First-principles data

tetragonal LaMg2SnSi (I4mm) was studied in DFT-r2SCAN, where its formation enthalpy equals -0.50 eV/atom.

monoclinic RbPaSe2Cl (P2_1/m) was studied in r²SCAN+rVV10, where its average QTAIM atomic volume of Rb equals 28.3 Å3, its average QTAIM atomic volume of Pa equals 21.4 Å3, its average QTAIM atomic volume of Se equals 39.0 Å3 and its average QTAIM atomic volume of Cl equals 36.7 Å3.

Ba2CuZn3 (Fmmm) was studied in DFT-r2SCAN, where its average partial charge on barium by Bader partitioning equals 1.16 e, its average partial charge on copper by Bader partitioning equals -0.68 e and its average partial charge on zinc by Bader partitioning equals -0.54 e.

Within r²SCAN+rVV10, Cs2MgBe2Se4 (C2/m) is found to have a splitting of the top two valence bands of 0.03 eV.

Ba2AgAu (Pmc21) was studied in DFT-r2SCAN, where its average volume per atom equals 34.7 A^3/atom.

trigonal YAlTeO6 (P-31c) was studied in GW (G0W0 from r²SCAN), where its computed band gap equals 6.60 eV.

tetragonal MoGeSi (P4/nmm) was studied in DFT-r2SCAN, where its bulk modulus B equals 185 GPa.

BaSr2Cu2 (P4/mbm) was studied in DFT-r2SCAN, where its imaginary part of the dielectric constant due to interband transitions at 0.5 eV equals 68, its imaginary part of the dielectric constant due to interband transitions at 0.75 eV equals 37, its imaginary part of the dielectric constant due to interband transitions at 1 eV equals 30, its imaginary part of the dielectric constant due to interband transitions at 1.25 eV equals 21, its imaginary part of the dielectric constant due to interband transitions at 1.5 eV equals 16 and its imaginary part of the dielectric constant due to interband transitions at 2 eV equals 13.

Within DFT-r2SCAN, monoclinic AgP2 (silver diphosphide) (P2_1/c) is found to have a 4d orbital population per Ag atom (occupied states) of 9.8, an occupied Ag 4d band centre relative to the VBM of -4.82 eV, a 3p orbital population per P atom (occupied states) of 3.6 and an occupied P 3p band centre relative to the VBM of -4.78 eV.

orthorhombic CuAlSnS4 (Imma) was studied in r²SCAN + spin-orbit coupling, where its hole-band spin splitting equals 0.00 meV, its VB spin-splitting coefficient α equals 0.00 eV Å, its conduction band spin-splitting energy equals 0.00 meV and its conduction-band spin-splitting coefficient α equals 0.00 eV Å.

Ni5PtAl6 (Cmmm) was studied in DFT-r2SCAN (remark: metallic, and in good metals electrons carry most of the heat), where its B/G equals 2.39, its longitudinal wave speed cL equals 6.19 km s⁻¹, its shear-wave speed cs equals 3.21 km s⁻¹, its vm equals 3.59 km s⁻¹, its Debye temperature (ΘD) equals 464 K and its minimum lattice thermal conductivity κ_min equals 1.3 W/m-K.

Mg10PtBi4 (I4/m) was studied in r²SCAN+rVV10, where its shear modulus of elasticity equals 25.5 GPa, its Young's modulus of elasticity equals 63.8 GPa, its Poisson's ratio (μ) equals 0.25, its ρ equals 5.33 g/cm3, its K equals 42.6 GPa and its A^U equals 0.10.

Ca4NiCo3Si8O24 (P1) was studied in r²SCAN+U, where its formation enthalpy equals -2.88 eV/atom.

Within DFT-r2SCAN, tetragonal Pd9PtAg2 (P4/mmm) is found to have a 4d orbital population per Pd atom (occupied states) of 9.3, a centre of gravity of the occupied Pd 4d states with respect to the Fermi energy of -2.40 eV, a 5d orbital population per Pt atom (occupied states) of 9.0, a centre of gravity of the occupied Pt 5d states with respect to the Fermi energy of -2.94 eV, a 4d orbital population per Ag atom (occupied states) of 9.8 and a centre of gravity of the occupied Ag 4d states with respect to the Fermi energy of -4.23 eV.

Sr2AgGa2 (C2/m) was studied in DFT-r2SCAN, where its ħω_p (intraband, unscreened) equals 2.60 eV, its unscreened plasma energy (minimum over polarisation directions) equals 1.87 eV, its energy of the lowest-lying plasmon equals 11.10 eV, its localized surface plasmon resonance quality factor −ε1/ε2 at 633 nm equals 0.30, its solar absorptivity of the opaque material equals 43 % and its visible light transmission (VLT) through a 10 nm film equals 32 %.

orthorhombic BiAlO3 (Pnma) was studied in DFT-r2SCAN, where its splitting of the top two valence bands equals 0.00 eV.